Calculated properties

Within vdW-DF3-opt2, the (101) surface of Nb4Ru5Zn in P4/mmm (12.3 Å slab) is found to have a calculated VBM–CBM gap of 0.0 eV. A neutral Rb vacancy (11-fold site) in Rb4CuSi2O7 in P-1 (28-atom cell) was studied in PBEsol, where its total magnetization of the cell equals 1 Bohr magnetons and its largest local spin magnetic moment μ_spin equals 0.266 Bohr magnetons. An I_{Te} center in Y4C2Te in P21/m (1 of 4 replaced) was studied in v2-sregTM, where its density of states N(E) averaged over approximately EF ± 0.4 eV equals 0.501 states/eV per atom. Within r2SCAN+D3(BJ)-ATM+SOC, a neutral Mg interstitial in MgZn3SeTe3 in Cm (32-atom cell, from the pure elements) (remark: doubtful: it includes the strain energy of another functional's geometry) is found to have a defect formation energy of 0.4 eV. Rb2Co2NiS4 in Fmmm was studied in r2SCAN+rVV10, where its largest local spin magnetic moment μ_spin equals 1.013 Bohr magnetons. Within HSE12s, Zr3TiTe8 in R-3m (remark: doubtful) is found to have a density of states N(E) averaged over approximately EF ± 0.4 eV of 0.183 states/eV per atom. AgPd23Cu8B4 in P4mm was studied in r2SCAN, where its density of states N(E) averaged over approximately EF ± 0.4 eV equals 0.475 states/eV per atom. Within HSE06, the (0001) surface of palladium (Pd) in R-3m (20.4 Å slab) is found to have a density of states N(E) averaged over approximately EF ± 0.2 eV of 1.560 states/eV per atom. The (100) surface of MnRh5Cu2 in I4/mmm (7.5 Å slab) was studied in r2SCAN, where its density of states N(E) averaged over approximately EF ± 0.2 eV equals 1.301 states/eV per atom, its DOS spin polarization near EF equals 35.60 % and its largest local spin magnetic moment μ_spin equals 4.243 Bohr magnetons. A neutral Sn vacancy (next to 3 La and 6 Mg) in MgLaSn in P31m (27-atom cell) was studied in HSE06, where its density of states N(E) averaged over approximately EF ± 0.4 eV equals 0.629 states/eV per atom. Pt substituting for Ru in NbRuCoAg in Pmmm (12.5% Pt) was studied in PBEsol, where its lattice parameter a equals 3.582 Å, its unit-cell parameter b equals 3.902 Å, its c-axis lattice parameter equals 4.050 Å, its average bond length at the dopant site (12 nearest neighbors) equals 2.745 Å and its relative change in mean atomic volume equals 0.326 %. TaW3B4 in Cm was studied in RPA@r2SCAN, where its mixing enthalpy with respect to Cmcm WB and Cmcm TaB equals -11.85 meV atom⁻¹. The (010) surface of iron dinitride (FeN2) in Pnnm (6.8 Å slab) was studied in PBEsol, where its γ_surf equals 2.1 J/m^2. Ga4AlAs5 in Cm was studied in HSE06@PBE, where its calculated maximum bandgap in the neighbourhood of the Fermi energy equals 1.502 eV and its calculated energy separation between the highest filled and lowest empty states equals 1.502 eV. Experiment gives Al0.2Ga0.8As (alloy, F-43m) a band gap of 1.7 eV (film, host layers of quantum well solar cell). Within r2SCAN, the (100) surface of SrV3O8 in C2/m (8.6 Å slab) is found to have an E_vac − E_VBM of 5.7 eV. BaPdGeSi2 in I4mm was studied in r2SCAN-L, where its density of states N(E) averaged over approximately EF ± 0.4 eV equals 0.351 states/eV per atom. InGaAl4Sb4As2 in Cm was studied in PBEsol+D3 (remark: doubtful: it includes the strain energy of another functional's geometry), where its mixing enthalpy with respect to Cm InGaAl4Sb6 and Cm InGaAl4As6 equals 27.86 meV atom⁻¹. NbMo2Ir in Ama2 was studied in PBEsol, where its density of states N(E) averaged over approximately EF ± 0.4 eV equals 1.020 states/eV per atom. Within PBEsol, a Nb_{Mo} center in zinc molybdate (ZnMoO4) in P21/c (1 of 4 replaced) is found to have a total magnetization of the cell of 1 Bohr magnetons and a largest local spin magnetic moment μ_spin of 0.214 Bohr magnetons. The (110) surface of aluminum antimonide (AlSb) in P42/mnm (13.3 Å slab) was studied in PBEsol, where its EA equals 4.3 eV. In the lab, AlSb (F-43m) shows an electron affinity of 3.6 eV (single crystal, (110) face, 300 K). Within r2SCAN, the (100) surface of Mg2CdZn2Se5 in I-4m2 (6.2 Å slab) is found to have an E_vac − E_VBM of 5.8 eV. A neutral v_{Sb} center (3-fold site) in Sb2S2Se in C2/m (30 atoms per supercell) was studied in rVV10, where its average outward breathing displacement of the defect's nearest neighbours equals 0.409 Å and its largest displacement magnitude among host-lattice atoms equals 1.066 Å. The (11-20) surface of Pt3Pd2Zn4 in P-3m1 (8.5 Å slab) was studied in OFR2, where its electron work function equals 4.8 eV. The (010) surface of BaZnGa in Pnma (7.3 Å slab) was studied in r2SCAN, where its γ_surf equals 0.6 J/m^2. A (110) film of La2AgCu (about 8 Å thick, with Au for the outermost Ag) was studied in v2-sregTM, where its electron work function equals 3.0 eV. Within PET-MAD-S 1.6 (machine-learned potential), Ba6Sr2Mg in Cm is found to have an average volume per atom of 56 Å3/atom. Within HSE06, a (110) film of Zr3AlN (about 10 Å thick, with In for the outermost Al) is found to have an electron work function of 3.3 eV. Within PBEsol, Ti3TaCoAl5 in P4mm is found to have a density of states N(E) averaged over approximately EF ± 0.2 eV of 0.714 states/eV per atom, a modulus of rigidity (Hill average) of 84.66 GPa, a Hill-averaged Young's modulus of 211.2 GPa, a C11 of 264.8 GPa, a C12 of 62.88 GPa and a C13 of 98.53 GPa. A Sn_{C} center (site 6 of 8) in W3Si5C8 in Pm (1 of 16 replaced) was studied in r2SCAN, where its lattice parameter a equals 5.897 Å, its unit-cell parameter b equals 3.183 Å, its c-axis lattice parameter equals 10.25 Å, its average bond length at the dopant site (4 nearest neighbors) equals 2.485 Å and its relative change in mean atomic volume equals 5.872 %. HfZrSi2Se8 in I-4 was studied in HSE06, where its mixing enthalpy with respect to I41/a ZrSiSe4 and I41/a HfSiSe4 equals 0.193 meV atom⁻¹. CdSn5Se6 in C2/m was studied in LDA (remark: doubtful: it includes the strain energy of another functional's geometry), where its formation energy per atom equals -0.4 eV atom⁻¹. Ru substituting for Ga (site 1 of 2) in In3Ga2Al3P8 in Cm (1 in 4) was studied in r2SCAN+D3(BJ) (remark: doubtful), where its total magnetization of the cell equals 0.333 Bohr magnetons and its largest local spin magnetic moment μ_spin equals 0.150 Bohr magnetons.